Simulation summary

Calculations on gold-197 Mössbauer spectra of trigonal YAu2ZnGa2 (P-3m1) with r2SCAN yield a quadrupolar splitting for Au of 1.33 mm/s, a V_zz(Au) of 12.6 ×10²¹ V/m² and an electric field gradient asymmetry η at the gold nucleus of 0.00.
With r2SCAN, we obtain for tetragonal Nb3CrMn2 (P4/mmm) a magnetic ordering (Curie) temperature of 337 K and a total magnon bandwidth W_mag of 597 meV.
Calculations on gold-197 Mössbauer spectra of monoclinic Ba2Pt2Au (C2/c) with r2SCAN yield a quadrupolar splitting for Au of -3.31 mm/s, a V_zz(Au) of -31.2 ×10²¹ V/m² and an electric field gradient asymmetry η at the gold nucleus of 0.06.
Calculations on V5Ge3 (P63/mcm) with r2SCAN + SOC yield a MAE density of 0.27 MJ/m³ and a magneto-crystalline anisotropy energy E_MCA of 0.038 meV per magnetic atom.
Calculations on Mg5Au (P-62m) with r2SCAN yield a V_zz(Au) of -4.33 ×10²¹ V/m², an electric field gradient asymmetry η at the gold nucleus of 0.00, a modulus of the gold nuclear quadrupole coupling e²Qq/h of 57.2 MHz and a highest pure quadrupole resonance frequency of gold of 28.6 MHz.
With r2SCAN, we obtain for the 197Au Mössbauer spectrum of Sr3AuZn (Pmmn) a quadrupolar splitting for Au of 1.60 mm/s, a V_zz(Au) of 14.3 ×10²¹ V/m² and an electric field gradient asymmetry η at the gold nucleus of 0.57.
Calculations on NaLi4Cu3F12 (Im-3) with HSE06 yield a maximum magnitude of the atomic-sphere moment μ(Cu) of 0.82 Bohr magnetons.
With r2SCAN + SOC, we obtain for tetragonal YTa2Fe2 (I4/mmm) a MAE density of -0.60 MJ/m³ and a magneto-crystalline anisotropy energy E_MCA of -0.17 meV per magnetic atom.